Computed values

formula & symmetry & theory & remark & net magnetization [μB per atom] & lab value \\
\hline
Sc2SnO5 & #63 & DFT-r2SCAN & - & 0.00 & - \\
K2Ti5Se8 & #6 & DFT-r2SCAN & - & 0.08 & - \\
defect chalcopyrite ZnGa2S4 & I-4 & DFT-r2SCAN & - & 0.00 & - \\
AlBO2 & #59 & DFT-HSE06 & - & 0.00 & - \\
DyNiPtO4 & #2 & r2SCAN+U & 4f moments left out & 0.00 & - \\
Ag2Zn3O4 & #47 & DFT-r2SCAN & - & 0.00 & - \\
Cs2Ag4CdFe6F26 & #166 & DFT-r2SCAN & the magnetic order is undecided & 0.00 & - \\
Al2SiO5 & #136 & DFT-r2SCAN & - & 0.00 & - \\
Hf3Mo2N3 & #139 & DFT-r2SCAN & - & 0.00 & - \\
PAt3O4 & #146 & r2SCAN+rVV10 & - & 0.00 & - \\
CoMnO3 & #148 & DFT-r2SCAN & - & 0.00 & saturation moment per atom = 0.144 μB (ilmenite, extrapolated to 0 K and infinite field) \\
BaCu3NbO5 & #2 & DFT-r2SCAN & - & 0.00 & - \\
Sc3B & #187 & DFT-r2SCAN & the magnetic order is undecided & 0.39 & - \\
Ta6Ni7Sn7 & #146 & DFT-r2SCAN & - & 0.00 & - \\
TiW2O6 & #43 & r2SCAN+U & - & 0.44 & - \\
ZrTi2Mn3 & #160 & DFT-r2SCAN & - & 0.73 & - \\